Formula	Space group	Case	Theory	Remark	Result
V_O near the a-Y2O3/a-SiO2 interface	-	0.7 Å from interface 1 in a-Y2O3, coordinated by 1 Si and 3 Y, E_F at the a-Y2O3 VBM, chemical potential referenced to O2 molecules	r2SCAN meta-GGA	one site in one model; a nearby site is lower; a lower state of another sort isn't counted; a lower structure may be missing; not checked against measurements	formation energy (q = +2) 3.20 eV
a Ga vacancy near the interface of pseudomorphic Al0.5Ga0.5N on GaN(0001)	-	3.5 Å into the Al0.5Ga0.5N from interface 2, the N face, (000-1), of GaN against Al0.5Ga0.5N, at a site bonded to 4 N, Fermi level at the VBM of GaN, against α-Ga	r2SCAN meta-GGA	one site in one model; not checked against measurements	formation energy (q = 0) 7.43 eV; formation energy (q = -1) 8.19 eV; formation energy (q = -2) 9.39 eV; formation energy (q = -3) 10.93 eV
vacancy on the Ga site near the interface of HfO2 and GaAs (110)	-	3.3 Å into the GaAs from interface 2, the lower (110) face of GaAs against HfO2, at a site bonded to 4 As, Fermi level at the VBM of GaAs, against α-Ga	HISS	one site in one model; the defect moves or rebonds away from this site; a hybrid's energy for a metal is a doubtful reference; not checked against measurements	formation energy (q = +1) 3.18 eV
interstitial O near the interface of orthorhombic Hf0.5Zr0.5O2(100) on amorphous SiO2	-	1.2 Å into the amorphous SiO2 from interface 1, bonded to 1 O + 1 Si at charge +2, bonded to 1 Hf + 1 Si at charge -2, Fermi level at the VBM of orthorhombic Hf0.5Zr0.5O2, against O2 molecules	HISS	one site in one model; not converged with the cell's size; not checked against measurements	formation energy (q = -2) 6.81 eV
interstitial H in amorphous Sn-Zn oxide (Sn:Zn = 1:2)	-	mean over sites, Fermi level at the conduction band minimum, against ½H2	r2SCAN meta-GGA	a learned potential made the glass; not checked against measurements; some of its traps are shallow in r2SCAN, and may ionise in a larger cell	defect formation energy, q = -1 0.56 eV; formation energy E_form at net charge -1, using only hydride-type structures at net charge -1 1.15 eV
orthorhombic nickel silicide (Ni2Si)	Pnma	neutral nickel vacancy, chemical potentials bounded by the elemental phases or spontaneous vacancy formation, competing compounds not considered	r2SCAN meta-GGA	not checked against measurements	formation energy under Ni-rich conditions 1.15 eV; formation energy under Si-rich conditions 0.36 eV
substitutional oxygen on the carbon site in the vicinity of the polar-face 4H-SiC/SiO2 interface	-	3.6 Å into the 4H-SiC from interface 2, the C face, (000-1), of 4H-SiC against SiO2, at a site bonded to 4 Si, Fermi level at the VBM of 4H-SiC, against O2 molecules and graphite	r2SCAN meta-GGA	one site in one model; not checked against measurements	formation energy (q = +2) -3.43 eV; formation energy (q = +1) -2.35 eV; formation energy (q = 0) -1.48 eV
interstitial F near the a-Al2O3/a-InGaZn4O7 interface	-	7.0 Å into the amorphous InGaZn4O7 from interface 1, bonded to 1 In + 1 Zn at charge +1, bonded to 1 In + 1 Zn at charge -1, Fermi level at the VBM of amorphous InGaZn4O7, against F2 molecules	r2SCAN meta-GGA	one site in one model; not checked against measurements	formation energy (q = -1) -2.06 eV